DFT results

Formula	Symmetry	System	Theory	Computed band gap [eV]	experiment
RhTa	P4/mmm	-	r²SCAN+rVV10	0.00	RhTa (phase not stated): band gap = 0 eV (a metal, no gap)
B4InP4Sb	I-4	-	HSE06	1.70	-
Na2PtSe2	Cmc21	+1.2% uniaxial deformation along [010]	GW (G0W0@r²SCAN)	2.09	-
AgTiZn	P-6m2	lattice parameters set to HfAgZn values	PBEsol	0.00	-